Crystal  Case  Theory  Result
β-Si<sub>3</sub>N<sub>4</sub>(0001) surface with 6.0 NH<sub>2</sub> and 6.0 NH groups per nm²  C atom (bonded to 2 H, O and C; one of 4 alike) of intact adsorbed Hf(OEt)4, θ = 0.67 nm⁻²  r2SCAN on r2SCAN+rVV10 geometries  ground-state q<sub>Bader</sub>(C) 0.56 e; Bader charge of C with the core hole (hole charge included) -0.56 e; Bader electron gain ΔN of the adsorbate in response to core ionization (overestimates the transferred charge) 0.07; range of initial-state C 1s core-level shifts among like atoms (max − min) 0.22 eV
bare Ir(111) surface  C atom (bonded to 2 H and 2 C; C-C 1.52 Å) of intact adsorbed BuSH, θ = 0.98 nm⁻²  r2SCAN on r2SCAN+rVV10 geometries  ground-state q<sub>Bader</sub>(C) 0.07 e; Bader charge of C with the core hole (hole charge included) -1.05 e; Bader electron gain ΔN of the adsorbate in response to core ionization (overestimates the transferred charge) 0.37